First-principles data

When the (112) surface of Cu3MnS4 in I-42m (ending in 4 S over Cu3Mn) is calculated with r2SCAN, the work function φ is 6.2 eV.
When F vacancy in SrAlF5 in P21/c (site 4e at 0.22 0.61 0.85) is calculated with r2SCAN with HSE06 band edges, the donor level (+/0) above Ev is 7.67 eV, the donor level (+/0) below Ec is 2.14 eV, the acceptor level (0/-) above Ev is 8.24 eV and the acceptor level (0/-) below Ec is 1.57 eV.
We ran r2SCAN on the (10-10) surface of Ca10Pt7Si3 in P63/mcm (top layer Ca2Pt3Si, then 2 Ca and, on the other side, top layer 2 Ca, then Si) and found that its average surface energy is 0.95 J/m^2 and its mean tensile surface stress τ (in-plane average) is 0.9 N/m.
When the (001) surface of Ba2O in P4/nmm (top layer Ba, then O) is calculated with r2SCAN+rVV10, the work function φ is 2.1 eV.
We ran r2SCAN on the (001) surface of LaGe5 in Immm (top layer 2 Ge, then LaGe) and found that its work function φ is 4.5 eV.
When a neutral Si vacancy (V_Si) in D88 Zr5Si3 (silicon chemical potential at its upper limit) is calculated with r2SCAN, the E_f is 4.1 eV.
When F on S's site in Cu2ZnSnS4 in I-4 is calculated with HSE06, the transition level (+/-) above Ev is 0.86 eV and the transition level (+/-) below Ec is 0.44 eV.
We ran r2SCAN with HSE06 band edges on Ga vacancy in wurtzite GaAs in P63mc (remark: further charges may be stable) and found that its number of unpaired electrons in the +1 charge state is 0.00, its number of unpaired electrons in the -2 charge state is 1 and its number of unpaired electrons in the -3 charge state is 0.00.